Relaxed structures from a DFT study of As on N's site next to F on N's site in GaN (P63mc)

They can include metastable forms and reference structures, such as a clean host or a free molecule. Learned potentials proposed many of the starting structures, and made any amorphous part.

A periodic cell (AsFGa78N76), relaxed in HSE06:
156
Lattice="11.1438 -2.7574 5.1846 -1.592 -8.2721 10.3692 6.3679 -5.5148 -10.3692" pbc="T T T"
N 7.954 -6.431 -8.418
Ga 6.355 -7.347 -7.796
N 9.549 -7.368 -5.877
N 12.758 -7.362 -5.828
N 6.357 -7.326 -5.849
N 4.733 -4.579 -5.836
Ga 11.142 -6.479 -5.276
Ga 7.964 -6.45 -5.259
Ga 9.562 -9.186 -5.186
Ga 6.387 -9.15 -5.186
Ga 4.773 -6.417 -5.19
N 7.964 -6.479 -3.321
N 11.127 -6.512 -3.346
N 6.336 -3.659 -3.304
N 6.373 -9.183 -3.229
N 9.555 -9.214 -3.235
N 12.737 -9.208 -3.236
N 15.906 -9.187 -3.24
N 4.782 -6.428 -3.23
N 3.181 -3.672 -3.223
Ga 7.967 -4.596 -2.875
Ga 4.78 -10.095 -2.584
Ga 7.958 -10.111 -2.592
Ga 11.15 -10.128 -2.598
Ga 14.33 -10.12 -2.597
Ga 9.54 -7.377 -2.623
Ga 12.719 -7.374 -2.604
Ga 15.891 -7.352 -2.6
Ga 6.378 -7.346 -2.599
Ga 4.783 -4.589 -2.598
F 11.322 -5.254 -1.137
N 9.557 -7.505 -0.659
N 6.35 -12.862 -0.605
N 11.165 -10.154 -0.642
N 4.75 -10.121 -0.63
N 7.934 -10.139 -0.636
N 14.349 -10.125 -0.644
N 6.345 -7.407 -0.641
N 12.757 -7.435 -0.638
N 3.189 -7.349 -0.631
N 4.751 -4.59 -0.639
As 8.234 -4.52 -0.608
N 3.188 -1.844 -0.607
Ga 7.944 -11.961 0.011
Ga 11.154 -11.976 -0.003
Ga 4.761 -11.946 0.026
Ga 14.337 -11.949 0
Ga 9.555 -9.307 -0.004
Ga 12.766 -9.255 0.002
Ga 6.336 -9.229 0.001
Ga 4.788 -6.43 0.008
Ga 14.288 -6.407 0.007
Ga 3.162 -3.685 0.003
Ga 1.588 -0.922 0.001
Ga 7.969 -6.669 0.092
Ga 11.132 -6.732 0.06
Ga 6.245 -3.576 0.077
N 9.56 -9.203 1.948
N 1.593 -6.43 1.949
N 11.141 -6.431 1.949
N 3.178 -3.691 1.949
N 9.555 -14.703 1.958
N 11.149 -11.95 1.952
N 4.756 -11.942 1.973
N 7.956 -11.945 1.964
N 14.332 -11.941 1.956
N 3.152 -9.191 1.969
N 6.347 -9.197 1.952
N 12.741 -9.196 1.957
N 7.957 -6.49 2.026
N 4.776 -6.438 1.963
N 6.333 -3.665 2.014
N 9.587 -3.628 2.108
Ga 6.353 -12.866 2.576
Ga 9.558 -12.866 2.574
Ga 12.744 -12.865 2.587
Ga 4.75 -10.101 2.596
Ga 7.949 -10.096 2.574
Ga 11.15 -10.115 2.589
Ga 14.339 -10.108 2.601
Ga 6.347 -7.37 2.629
Ga 9.556 -7.374 2.634
Ga 12.75 -7.358 2.601
Ga 3.177 -7.349 2.6
Ga 1.588 -4.594 2.601
Ga 4.76 -4.604 2.62
Ga 7.97 -4.592 2.566
Ga 11.176 -4.578 2.639
Ga 3.18 -1.849 2.554
Ga 6.381 -1.827 2.602
N 6.353 -12.855 4.529
N 9.566 -12.873 4.53
N 12.739 -12.864 4.541
N 4.737 -10.085 4.54
N 7.95 -10.074 4.514
N 11.144 -10.1 4.537
N 12.722 -7.357 4.544
N 1.606 -4.558 4.549
N 7.957 -4.61 4.54
N 14.315 -15.606 4.597
N 6.359 -7.362 4.571
N 9.559 -7.358 4.567
N 3.187 -7.345 4.552
N 4.775 -4.605 4.565
N 11.147 -4.612 4.583
Ga 4.731 -11.926 5.128
Ga 7.962 -11.913 5.071
Ga 11.165 -11.931 5.146
Ga 12.724 -14.691 5.209
Ga 14.317 -11.943 5.198
Ga 3.127 -9.181 5.196
Ga 6.347 -9.196 5.195
Ga 9.55 -9.192 5.192
Ga 12.739 -9.19 5.187
Ga 1.626 -6.389 5.194
Ga 4.775 -6.443 5.203
Ga 7.956 -6.438 5.186
Ga 11.143 -6.441 5.205
Ga 6.377 -3.69 5.177
Ga 9.541 -3.68 5.17
N 7.995 -11.908 7.007
N 11.138 -11.932 7.113
N 3.192 -9.19 7.146
N 6.377 -9.209 7.145
N 9.56 -9.183 7.135
N 1.6 -6.426 7.149
N 7.96 -6.442 7.139
N 11.146 -6.433 7.146
N 12.704 -14.689 7.161
N 4.78 -6.451 7.15
Ga 9.542 -12.918 7.418
Ga 12.697 -12.854 7.82
Ga 1.618 -10.109 7.808
Ga 4.781 -10.115 7.778
Ga 7.981 -10.108 7.794
Ga 11.145 -10.091 7.788
Ga 3.183 -7.355 7.784
Ga 6.375 -7.367 7.784
Ga 0.009 -7.327 7.816
Ga 9.555 -7.346 7.779
N 4.747 -10.048 9.734
N 8.019 -9.955 9.729
N 11.199 -9.998 9.724
N 3.169 -7.337 9.738
N 6.376 -7.349 9.735
N 9.581 -7.28 9.726
N 12.62 -12.82 9.775
Ga 3.168 -9.161 10.376
Ga 6.383 -9.191 10.373
Ga 9.61 -9.087 10.371
Ga 11.013 -11.807 10.476
Ga 8.52 -11.677 10.571
N 6.375 -9.185 12.33
N 9.566 -9.17 12.338
N 11.196 -11.927 12.437
Ga 7.966 -10.065 13.023

A periodic cell (AsFGa78N76, charge +2), relaxed in HSE06:
156
Lattice="11.1438 -2.7574 5.1846 -1.592 -8.2721 10.3692 6.3679 -5.5148 -10.3692" pbc="T T T"
N 7.959 -6.44 -8.409
Ga 6.351 -7.357 -7.806
N 6.349 -7.357 -5.861
N 4.747 -4.611 -5.86
N 9.576 -7.367 -5.849
N 12.732 -7.345 -5.802
Ga 7.96 -6.501 -5.287
Ga 6.381 -9.178 -5.19
Ga 4.771 -6.437 -5.199
Ga 11.14 -6.444 -5.191
N 7.95 -6.536 -3.353
N 6.271 -3.635 -3.353
N 15.905 -9.201 -3.251
N 6.367 -9.212 -3.238
N 9.555 -9.198 -3.229
N 12.734 -9.2 -3.24
N 4.781 -6.431 -3.237
N 11.124 -6.428 -3.227
N 3.156 -3.668 -3.243
Ga 7.709 -4.74 -2.916
Ga 4.774 -10.111 -2.585
Ga 7.963 -10.116 -2.588
Ga 11.146 -10.118 -2.595
Ga 14.324 -10.117 -2.595
Ga 6.34 -7.398 -2.598
Ga 9.541 -7.374 -2.583
Ga 12.745 -7.385 -2.591
Ga 15.897 -7.369 -2.62
Ga 4.717 -4.596 -2.599
As 8.025 -4.56 -0.707
N 6.363 -12.867 -0.619
N 4.754 -10.135 -0.638
N 7.958 -10.117 -0.63
N 11.171 -10.139 -0.646
N 14.328 -10.113 -0.643
N 3.184 -7.35 -0.643
N 6.33 -7.423 -0.648
N 9.592 -7.434 -0.638
N 12.729 -7.355 -0.642
N 4.692 -4.588 -0.648
N 11.272 -4.589 -0.613
N 3.173 -1.835 -0.632
Ga 4.762 -11.959 0.006
Ga 11.159 -11.961 -0.005
Ga 7.95 -11.944 0.008
Ga 14.332 -11.944 0.001
Ga 9.586 -9.255 -0.002
Ga 6.339 -9.24 -0.005
Ga 12.742 -9.198 -0.002
Ga 11.141 -6.456 0.027
Ga 4.775 -6.431 0.001
Ga 14.319 -6.436 -0.01
Ga 3.119 -3.677 0.001
Ga 1.585 -0.919 0.004
Ga 7.961 -6.702 0.088
Ga 6.138 -3.545 0.088
N 9.553 -14.705 1.95
N 11.157 -11.952 1.95
N 3.192 -9.179 1.94
N 6.366 -9.19 1.946
N 4.762 -11.949 1.962
N 7.958 -11.947 1.987
N 14.333 -11.948 1.953
N 9.568 -9.198 1.953
N 12.738 -9.192 1.95
N 7.958 -6.48 2.007
N 1.595 -6.432 1.952
N 4.78 -6.43 1.954
N 11.134 -6.429 1.965
N 3.176 -3.682 1.95
N 6.331 -3.656 2.008
N 9.605 -3.649 2.017
Ga 6.345 -12.879 2.554
Ga 9.579 -12.877 2.555
Ga 12.746 -12.866 2.594
Ga 4.777 -10.1 2.571
Ga 7.964 -10.079 2.554
Ga 11.157 -10.116 2.591
Ga 14.326 -10.11 2.59
Ga 6.348 -7.361 2.619
Ga 9.564 -7.366 2.621
Ga 12.723 -7.358 2.59
Ga 3.189 -7.345 2.59
Ga 1.593 -4.595 2.597
Ga 4.755 -4.604 2.619
Ga 7.963 -4.596 2.555
Ga 11.176 -4.602 2.631
Ga 3.193 -1.849 2.571
Ga 6.366 -1.822 2.624
N 9.57 -12.876 4.539
N 12.734 -12.866 4.546
N 1.643 -10.111 4.54
N 4.789 -10.088 4.518
N 7.967 -10.091 4.537
N 11.145 -10.115 4.548
N 12.702 -7.362 4.538
N 3.191 -7.347 4.544
N 1.598 -4.587 4.547
N 7.956 -4.601 4.519
N 14.316 -15.624 4.57
N 6.353 -12.874 4.563
N 6.362 -7.362 4.566
N 9.547 -7.361 4.563
N 4.775 -4.604 4.562
N 11.145 -4.602 4.568
Ga 7.972 -11.941 4.863
Ga 4.709 -11.919 5.082
Ga 12.73 -14.699 5.191
Ga 11.16 -11.942 5.174
Ga 14.326 -11.942 5.174
Ga 3.209 -9.176 5.187
Ga 6.367 -9.191 5.179
Ga 9.571 -9.188 5.18
Ga 12.74 -9.192 5.182
Ga 1.617 -6.418 5.193
Ga 4.775 -6.436 5.194
Ga 7.955 -6.431 5.176
Ga 11.133 -6.439 5.188
Ga 3.191 -3.685 5.189
Ga 6.372 -3.683 5.172
Ga 9.539 -3.685 5.168
F 8.055 -11.895 7.011
N 12.718 -14.698 7.14
N 11.161 -11.936 7.134
N 3.189 -9.185 7.139
N 6.37 -9.214 7.143
N 9.573 -9.19 7.137
N 1.596 -6.433 7.144
N 4.772 -6.442 7.143
N 7.957 -6.443 7.135
N 11.151 -6.437 7.132
Ga 12.784 -12.866 7.776
Ga 1.601 -10.109 7.786
Ga 4.759 -10.11 7.787
Ga 11.169 -10.099 7.798
Ga 0.011 -7.346 7.797
Ga 3.179 -7.349 7.785
Ga 6.356 -7.332 7.782
Ga 9.568 -7.316 7.776
Ga 9.782 -12.982 7.872
Ga 7.979 -9.864 7.874
N 11.169 -10.098 9.743
N 4.732 -10.037 9.731
N 6.38 -7.366 9.731
N 3.172 -7.323 9.739
N 9.57 -7.319 9.723
N 8.032 -10.014 9.757
Ga 11.253 -11.925 10.405
Ga 6.356 -9.189 10.401
Ga 3.146 -9.144 10.367
Ga 9.626 -9.115 10.404
Ga 8.252 -11.787 10.486
N 11.161 -11.94 12.342
N 6.371 -9.196 12.34
N 9.564 -9.187 12.34
Ga 7.969 -10.085 13.002

A periodic cell (AsFGa78N76, charge +2), relaxed in HSE06:
156
Lattice="11.1438 -2.7574 5.1846 -1.592 -8.2721 10.3692 6.3679 -5.5148 -10.3692" pbc="T T T"
N 7.96 -6.44 -8.414
Ga 6.358 -7.357 -7.798
N 6.358 -7.35 -5.855
N 9.568 -7.373 -5.854
N 4.75 -4.604 -5.852
N 12.744 -7.354 -5.805
Ga 7.963 -6.474 -5.271
Ga 6.382 -9.168 -5.188
Ga 11.141 -6.463 -5.226
Ga 4.784 -6.433 -5.191
N 7.962 -6.491 -3.336
N 6.319 -3.649 -3.332
N 6.374 -9.194 -3.236
N 9.556 -9.204 -3.231
N 12.736 -9.192 -3.231
N 15.912 -9.199 -3.247
N 4.786 -6.431 -3.234
N 11.13 -6.446 -3.226
N 3.178 -3.676 -3.232
Ga 7.949 -4.598 -2.978
Ga 4.782 -10.096 -2.59
Ga 7.959 -10.116 -2.597
Ga 11.151 -10.122 -2.599
Ga 14.329 -10.116 -2.599
Ga 6.375 -7.358 -2.604
Ga 9.526 -7.372 -2.611
Ga 12.739 -7.364 -2.602
Ga 15.908 -7.368 -2.613
Ga 4.783 -4.595 -2.601
As 8.032 -4.652 -0.709
N 6.359 -12.877 -0.627
N 4.753 -10.142 -0.642
N 7.948 -10.136 -0.641
N 11.175 -10.143 -0.645
N 14.342 -10.111 -0.645
N 9.574 -7.47 -0.647
N 3.189 -7.352 -0.64
N 6.333 -7.435 -0.645
N 12.737 -7.355 -0.642
N 4.717 -4.592 -0.644
F 11.299 -4.573 -0.598
N 3.178 -1.838 -0.631
Ga 4.769 -11.961 0.018
Ga 7.95 -11.962 0.006
Ga 11.157 -11.968 -0.004
Ga 14.339 -11.943 -0.002
Ga 6.334 -9.253 -0.006
Ga 9.569 -9.305 -0.003
Ga 3.188 -9.189 -0.006
Ga 12.761 -9.23 -0.002
Ga 4.783 -6.437 0.004
Ga 14.333 -6.441 0.009
Ga 3.14 -3.682 0.002
Ga 1.588 -0.924 0.01
Ga 7.948 -6.748 0.131
Ga 11.129 -6.704 0.09
Ga 6.17 -3.558 0.092
N 3.181 -9.189 1.947
N 6.364 -9.2 1.942
N 9.568 -9.204 1.946
N 12.743 -9.191 1.948
N 3.179 -3.687 1.949
N 9.556 -14.705 1.953
N 4.769 -11.954 1.962
N 7.963 -11.952 1.961
N 11.153 -11.955 1.952
N 14.335 -11.945 1.951
N 7.96 -6.497 2.037
N 1.595 -6.435 1.954
N 4.781 -6.437 1.958
N 11.137 -6.437 1.962
N 6.336 -3.661 2.016
N 9.6 -3.637 2.068
Ga 6.364 -12.874 2.575
Ga 9.563 -12.871 2.577
Ga 12.748 -12.864 2.586
Ga 4.774 -10.11 2.574
Ga 7.959 -10.102 2.568
Ga 11.157 -10.119 2.588
Ga 14.34 -10.109 2.593
Ga 3.186 -7.353 2.588
Ga 6.339 -7.38 2.634
Ga 9.555 -7.389 2.65
Ga 12.755 -7.367 2.608
Ga 1.59 -4.594 2.592
Ga 4.755 -4.608 2.622
Ga 7.944 -4.615 2.584
Ga 11.175 -4.606 2.632
Ga 3.19 -1.85 2.568
Ga 6.37 -1.822 2.619
N 6.364 -12.868 4.536
N 9.573 -12.877 4.546
N 12.746 -12.871 4.54
N 1.618 -10.117 4.541
N 4.788 -10.096 4.518
N 7.968 -10.078 4.513
N 11.151 -10.107 4.541
N 3.185 -7.353 4.544
N 12.712 -7.36 4.544
N 1.596 -4.585 4.543
N 7.958 -4.607 4.536
N 14.319 -15.623 4.588
N 6.359 -7.362 4.572
N 9.556 -7.36 4.574
N 4.775 -4.607 4.565
N 11.149 -4.608 4.559
Ga 4.736 -11.933 5.102
Ga 7.971 -11.913 5.058
Ga 11.177 -11.936 5.141
Ga 12.73 -14.699 5.2
Ga 3.23 -9.183 5.185
Ga 6.374 -9.196 5.189
Ga 9.561 -9.195 5.19
Ga 12.744 -9.194 5.185
Ga 1.624 -6.401 5.187
Ga 4.776 -6.439 5.2
Ga 7.954 -6.44 5.188
Ga 11.139 -6.442 5.201
Ga 3.191 -3.684 5.186
Ga 6.372 -3.688 5.181
Ga 9.543 -3.689 5.176
N 7.991 -11.899 7.016
N 12.722 -14.701 7.148
N 11.161 -11.941 7.135
N 3.185 -9.19 7.135
N 6.373 -9.204 7.145
N 9.562 -9.188 7.141
N 1.592 -6.44 7.135
N 4.777 -6.445 7.146
N 7.959 -6.438 7.139
N 11.146 -6.438 7.14
Ga 9.549 -12.861 7.429
Ga 12.753 -12.872 7.768
Ga 1.617 -10.122 7.798
Ga 4.777 -10.117 7.771
Ga 7.972 -10.096 7.762
Ga 11.15 -10.093 7.767
Ga 3.186 -7.353 7.78
Ga 6.371 -7.358 7.775
Ga 0.004 -7.333 7.803
Ga 9.554 -7.343 7.773
N 11.155 -10.096 9.729
N 4.744 -10.049 9.73
N 8.029 -10.003 9.727
N 6.383 -7.35 9.729
N 3.176 -7.334 9.731
N 9.575 -7.315 9.725
Ga 3.158 -9.152 10.371
Ga 6.353 -9.162 10.375
Ga 9.604 -9.109 10.39
Ga 11.381 -11.826 10.453
Ga 8.011 -11.657 10.587
N 11.155 -11.947 12.331
N 6.377 -9.197 12.329
N 9.563 -9.183 12.334
Ga 7.972 -10.051 13.038

A periodic cell (AsFGa78N76, charge +1, net moment 1 μB), relaxed in HSE06:
156
Lattice="11.1438 -2.7574 5.1846 -1.592 -8.2721 10.3692 6.3679 -5.5148 -10.3692" pbc="T T T"
N 7.956 -6.437 -8.417
Ga 6.354 -7.354 -7.798
N 9.556 -7.375 -5.865
N 6.358 -7.339 -5.854
N 12.747 -7.36 -5.816
N 4.744 -4.593 -5.845
Ga 7.963 -6.461 -5.263
Ga 6.383 -9.159 -5.189
Ga 11.138 -6.473 -5.246
Ga 4.777 -6.428 -5.193
N 7.962 -6.484 -3.327
N 11.128 -6.486 -3.286
N 6.331 -3.658 -3.315
N 6.371 -9.19 -3.235
N 9.551 -9.215 -3.237
N 12.734 -9.206 -3.236
N 15.907 -9.195 -3.244
N 4.783 -6.432 -3.234
N 3.179 -3.678 -3.231
Ga 7.963 -4.599 -2.915
Ga 4.779 -10.094 -2.588
Ga 7.955 -10.118 -2.598
Ga 11.147 -10.129 -2.601
Ga 14.328 -10.123 -2.6
Ga 6.375 -7.352 -2.603
Ga 9.53 -7.38 -2.621
Ga 12.729 -7.377 -2.604
Ga 15.899 -7.362 -2.608
Ga 4.784 -4.595 -2.601
F 11.407 -5.026 -0.967
N 9.566 -7.489 -0.659
N 6.351 -12.874 -0.621
N 11.167 -10.151 -0.647
N 4.752 -10.131 -0.638
N 7.939 -10.14 -0.642
N 14.346 -10.124 -0.647
N 3.189 -7.352 -0.637
N 6.342 -7.417 -0.645
N 12.753 -7.414 -0.643
N 4.74 -4.592 -0.643
As 8.169 -4.567 -0.645
N 3.178 -1.843 -0.626
Ga 4.764 -11.953 0.023
Ga 7.944 -11.964 0.005
Ga 11.15 -11.973 -0.006
Ga 14.335 -11.949 -0.003
Ga 9.56 -9.305 -0.008
Ga 12.763 -9.25 -0.003
Ga 6.336 -9.239 -0.005
Ga 4.785 -6.434 0.004
Ga 14.31 -6.431 0.003
Ga 3.152 -3.686 -0.001
Ga 1.585 -0.926 0.006
Ga 7.962 -6.7 0.105
Ga 11.137 -6.714 0.054
Ga 6.217 -3.569 0.082
N 11.147 -11.954 1.949
N 6.354 -9.2 1.945
N 9.56 -9.205 1.943
N 12.739 -9.197 1.95
N 1.592 -6.434 1.947
N 11.137 -6.433 1.943
N 3.175 -3.691 1.946
N 9.551 -14.707 1.952
N 4.763 -11.95 1.967
N 7.957 -11.951 1.958
N 14.33 -11.945 1.951
N 3.166 -9.193 1.957
N 7.956 -6.493 2.028
N 4.776 -6.439 1.958
N 6.33 -3.664 2.013
N 9.58 -3.626 2.113
Ga 6.358 -12.872 2.576
Ga 9.556 -12.872 2.574
Ga 12.741 -12.863 2.585
Ga 4.762 -10.108 2.584
Ga 7.952 -10.102 2.569
Ga 11.15 -10.119 2.585
Ga 14.337 -10.11 2.595
Ga 3.18 -7.353 2.59
Ga 6.342 -7.377 2.628
Ga 9.554 -7.382 2.633
Ga 12.748 -7.364 2.597
Ga 1.586 -4.596 2.592
Ga 4.754 -4.608 2.617
Ga 7.949 -4.605 2.575
Ga 11.161 -4.598 2.637
Ga 3.182 -1.852 2.561
Ga 6.37 -1.826 2.61
N 6.36 -12.863 4.532
N 9.568 -12.88 4.533
N 12.741 -12.868 4.539
N 4.76 -10.094 4.528
N 7.957 -10.08 4.512
N 11.145 -10.106 4.536
N 3.183 -7.352 4.545
N 12.717 -7.36 4.538
N 1.596 -4.58 4.542
N 7.953 -4.611 4.538
N 14.314 -15.612 4.599
N 1.544 -10.088 4.567
N 6.356 -7.365 4.568
N 9.557 -7.36 4.564
N 4.771 -4.609 4.561
N 11.146 -4.612 4.571
Ga 4.737 -11.934 5.117
Ga 7.97 -11.917 5.07
Ga 11.166 -11.937 5.142
Ga 12.722 -14.694 5.207
Ga 14.323 -11.946 5.186
Ga 3.178 -9.185 5.189
Ga 6.359 -9.199 5.189
Ga 9.553 -9.194 5.185
Ga 12.74 -9.194 5.18
Ga 1.621 -6.402 5.186
Ga 4.773 -6.444 5.198
Ga 7.953 -6.442 5.184
Ga 11.14 -6.444 5.2
Ga 3.188 -3.683 5.182
Ga 6.37 -3.692 5.177
Ga 9.538 -3.686 5.172
N 8 -11.909 7.015
N 11.149 -11.94 7.116
N 3.184 -9.194 7.138
N 6.372 -9.21 7.142
N 9.557 -9.186 7.133
N 4.774 -6.452 7.145
N 1.588 -6.44 7.137
N 7.956 -6.444 7.136
N 11.144 -6.437 7.14
N 12.711 -14.697 7.156
Ga 9.55 -12.901 7.449
Ga 12.723 -12.864 7.791
Ga 1.615 -10.122 7.797
Ga 4.777 -10.119 7.774
Ga 7.974 -10.104 7.775
Ga 11.144 -10.096 7.762
Ga 3.18 -7.357 7.78
Ga 6.37 -7.366 7.778
Ga -0.003 -7.332 7.806
Ga 9.552 -7.346 7.773
N 4.741 -10.05 9.73
N 11.166 -10.056 9.716
N 8.011 -9.956 9.723
N 3.168 -7.339 9.731
N 6.374 -7.349 9.73
N 9.578 -7.297 9.722
Ga 3.158 -9.16 10.37
Ga 6.359 -9.175 10.375
Ga 9.601 -9.093 10.378
Ga 11.204 -11.821 10.459
Ga 8.308 -11.637 10.603
N 6.369 -9.189 12.331
N 9.558 -9.177 12.334
N 11.164 -11.946 12.375
Ga 7.96 -10.05 13.041
